First-principles data

CdBeS2 (0 0 1) surface (space group I-42d), terminated by Cd (out of CdBe), with 2 S beneath, from the bulk band edges by r2SCAN -> ionization potential 5.64 eV
Sr2VO4 (space group Pna21), (100) surface, ending in O over SrO, V, O, O, V, SrO, O, O, Sr, SrO, SrO, VO, O, O, VO, SrO, SrO, Sr, O and O, from the bulk band edges by r²SCAN+U (remark: The ionisation energy lies outside the usual range, so it may be wrong) -> ionization potential 3.06 eV
BaGe2O5 (space group Cmce), (001) surface, ending in Ba over 2 O, from the bulk band edges by HSE06 -> ionization potential 5.81 eV
CuGaTeS (1 1 0) surface (space group Cc), Cu-terminated, with Te beneath, from the bulk band edges by r2SCAN -> ionization potential 4.96 eV
anhydrite (CaSO4), (1 0 0) surface, O-terminated, with CaSO2 beneath, from the bulk band edges by HSE06 -> ionization potential 8.86 eV
alpha-SeO2 (1 1 0) surface, terminated by half a layer of O, with Se beneath, from the bulk band edges by r²SCAN+rVV10 -> ionization potential 7.76 eV
skutterudite IrP3 (space group Im-3), (310) surface, ending in P (out of 3 P) over 2 Ir, from the bulk band edges by r2SCAN -> ionization potential 4.27 eV
Ag2SiTe3 (space group P21/c), (001) surface, ending in Ag over Te, from the bulk band edges by r²SCAN+rVV10 -> ionization potential 4.92 eV
anorpiment (As2S3), (0 1 1) surface, S-terminated, with S, As, As and S beneath, from the bulk band edges by HSE06 -> ionization potential 6.47 eV
Ca2ZrS4 (1 1 1) surface (space group Pbam), terminated by 2 S, with Ca beneath, from the bulk band edges by r2SCAN -> ionization potential 5.49 eV
Pb2MgWO6 (1 1 0) surface (space group Fm-3m), terminated by 2 O, with Pb2MgWO2 beneath, from the bulk band edges by r2SCAN -> ionization potential 6.62 eV
Ba4MnSn3O12 (2 1 1) surface (space group Im-3m), terminated by half a layer of O, with Ba2MnSnO2 beneath, from the bulk band edges by HSE06 -> ionization potential 7.02 eV
Gd5Y11O24 (0 0 1) surface (space group P1), GdO3-terminated, with Gd2YO3 beneath, from the bulk band edges by r2SCAN -> ionization potential 4.82 eV
Ca3Ti2O7 (space group Cmc21), (110) surface, ending in O (out of CaO) over Ca (out of CaO) and O, from the bulk band edges by r2SCAN -> ionization potential 6.14 eV
LuTiO3 (1 0 0) surface (space group Pnma), terminated by 2 O, with Lu beneath, from the bulk band edges by r²SCAN+U -> ionization potential 3.52 eV
BaSb2B4O12 (space group C2/c), (001) surface, ending in half a plane of Sb over O, from the bulk band edges by HSE06 -> ionization potential 8.05 eV
RhF3 (10-11) surface (space group R-3c), terminated by half a layer of Rh, with F beneath, from the bulk band edges by r2SCAN -> ionization potential 6.48 eV
SrCaCrF7 (space group Pnma), (010) surface, ending in F over F and SrCaCrF3, from the bulk band edges by HSE06 -> ionization potential 8.50 eV
Ba2SrWO6 (01-12) surface (space group R-3), terminated by 2 O, with SrW beneath, from the bulk band edges by HSE06 -> ionization potential 6.27 eV
Cu(O2)F3 (0 0 1) surface (space group P2/m), F-terminated, with CuF beneath, from the bulk band edges by r²SCAN+rVV10 -> ionization potential 8.64 eV
BiMoO4F (2 0 -1) surface (space group C2/m), O-terminated, with Bi beneath, from the bulk band edges by HSE06 -> ionization potential 7.69 eV
BaSn2O2(OH)2 (space group P21/m), (10-1) surface, ending in H (out of OH) over O (out of OH) and H, from the bulk band edges by r²SCAN+rVV10 -> ionization potential 4.25 eV
inverse spinel CuGa2O4 (1 0 1) surface (space group Imma), terminated by half a layer of Cu, with Ga beneath, from the bulk band edges by r2SCAN -> ionization potential 5.40 eV
antiperovskite Ca3BiN (space group Pm-3m), (100) surface, ending in half a plane of Ca2N over CaBi, from the bulk band edges by r2SCAN -> ionization potential 2.19 eV
MnSnVF6 (space group P-31c), (10-12) surface, ending in 2 F over 2 F and MnV, from the bulk band edges by r²SCAN+U -> ionization potential 4.37 eV
half-Heusler ScNiBi (space group F-43m), (111) surface, ending in Bi over Ni, from the bulk band edges by HSE06 -> ionization potential 4.63 eV
La5Ir2O12 (space group C2/m), (100) surface, ending in 2 La over 4 O, from the bulk band edges by r2SCAN -> ionization potential 2.34 eV
Ag2SO3 (space group P21/c), (010) surface, ending in Ag over Ag and O, from the bulk band edges by HSE06 -> ionization potential 5.75 eV
Sr5Cu2O8 (1 0 1) surface (space group I4/mmm), terminated by half a layer of O, with 2 Sr beneath, from the bulk band edges by HSE06 -> ionization potential 5.83 eV
Cd2GeAs4 (1 0 1) surface (space group Pnma), terminated by 2 Cd, with As beneath, from the bulk band edges by r2SCAN -> ionization potential 4.46 eV
Y2V2O7 (space group P-1), (010) surface, ending in O over O and YV, from the bulk band edges by r²SCAN+U -> ionization potential 3.90 eV
LTO La2CuO4 (0 1 0) surface, O-terminated, with La beneath, from the bulk band edges by r2SCAN -> ionization potential 4.01 eV